| Formula | Symmetry | Case | Method | Remark | Result |
|---|---|---|---|---|---|
| Fe3InSn2 intermetallic | P6/mmm | - | PBEsol+DMFT | not the ground state | largest long-lived d-shell local moment in the paramagnetic state 1.508 μ_B; highest instantaneous on-site magnetic moment of the d electrons 2.151 μ_B; quasiparticle mass enhancement factor m*/m_b 3.846 |
| AlNb4 | I4/m | - | PBEsol+DMFT | - | largest long-lived d-shell local moment in the paramagnetic state 0.107 μ_B; highest instantaneous on-site magnetic moment of the d electrons 1.740 μ_B; quasiparticle mass enhancement factor m*/m_b 1.117 |
| HfFe5 intermetallic | F-43m | uniaxial [110] strain of +3.6%, laterally clamped | PBEsol+DMFT | - | largest long-lived d-shell local moment in the paramagnetic state 2.574 μ_B; highest instantaneous on-site magnetic moment of the d electrons 2.793 μ_B |
| Ti2SiMoC4 | P3m1 | - | PBEsol+DMFT | - | largest long-lived d-shell local moment in the paramagnetic state 0.198 μ_B; highest instantaneous on-site magnetic moment of the d electrons 1.723 μ_B; quasiparticle mass enhancement factor m*/m_b 1.158 |
| NbPt | Pmma | - | PBEsol+DMFT | - | largest long-lived d-shell local moment in the paramagnetic state 0.176 μ_B; highest instantaneous on-site magnetic moment of the d electrons 1.744 μ_B; quasiparticle mass enhancement factor m*/m_b 1.127 |
| MoW3S12 (molybdenum tungsten sulfide) | P4 | - | PBEsol+DMFT | - | largest long-lived d-shell local moment in the paramagnetic state 0.010 μ_B; highest instantaneous on-site magnetic moment of the d electrons 1.653 μ_B |
| Li3NbS3Te | R3m | (0001) plane strained biaxially by +2% | PBEsol+DMFT | - | largest long-lived d-shell local moment in the paramagnetic state 0.019 μ_B; highest instantaneous on-site magnetic moment of the d electrons 1.667 μ_B |
| BaMnO2 (barium manganese oxide) | Cmcm | using the BaCuO2 cell parameters | PBEsol+DMFT | - | largest long-lived d-shell local moment in the paramagnetic state 4.701 μ_B; highest instantaneous on-site magnetic moment of the d electrons 4.732 μ_B |
| K2TlVSe4 (potassium thallium vanadium selenide) | I-42m | at 0.5 GPa | PBEsol+DMFT | - | largest long-lived d-shell local moment in the paramagnetic state 0.036 μ_B; highest instantaneous on-site magnetic moment of the d electrons 1.745 μ_B |
| V2Nb2MoWP6 | R3 | - | PBEsol+DMFT | - | largest long-lived d-shell local moment in the paramagnetic state 0.216 μ_B; highest instantaneous on-site magnetic moment of the d electrons 1.854 μ_B; quasiparticle mass enhancement factor m*/m_b 1.163 |
| AuCd-type MoIr | - | - | PBEsol+DMFT | - | largest long-lived d-shell local moment in the paramagnetic state 0.056 μ_B; highest instantaneous on-site magnetic moment of the d electrons 1.763 μ_B; quasiparticle mass enhancement factor m*/m_b 1.075 |
| Mo2Si (molybdenum silicide) | I4/mcm | - | PBEsol+DMFT | - | largest long-lived d-shell local moment in the paramagnetic state 0.123 μ_B; highest instantaneous on-site magnetic moment of the d electrons 1.763 μ_B; quasiparticle mass enhancement factor m*/m_b 1.118 |